First-principles data

cubic Cu3Bi4SrO12 in Im-3
functional: r2SCAN meta-GGA
remark: metallic, and in good metals electrons carry most of the heat
Pugh's ratio B/G: 2.46
longitudinal sound velocity: 5.29 km s⁻¹
transverse elastic wave velocity vt: 2.72 km s⁻¹
average sound speed v_avg: 3.04 km s⁻¹
characteristic Debye temperature Θ: 382 K
theoretical minimum κL: 1.1 W/mK

rhombohedral Sn4PtPd2 in R-3m
functional: r2SCAN meta-GGA
unscreened Drude ħω_p: 6.37 eV
minimum principal-axis bare plasma energy ħω_p,min: 4.97 eV
lowest plasmon energy ħω_pl: 14.05 eV
plasmonic FOM (−Re ε/Im ε) at 633 nm: 0.14
solar-weighted absorptance of an optically thick sample: 34 %
visible light transmittance of a 10 nm film: 21 %

tetragonal SnLaO in P4/nmm
functional: r2SCAN meta-GGA
worst-axis ρ0λ: 131 ×10⁻¹⁶ Ω m²

orthorhombic La2OS2 in Pnma
functional: r2SCAN meta-GGA
C11: 74.4 GPa
C12: 43.3 GPa
C13: 34.9 GPa
C22: 140 GPa
C23: 49.0 GPa
C33: 136 GPa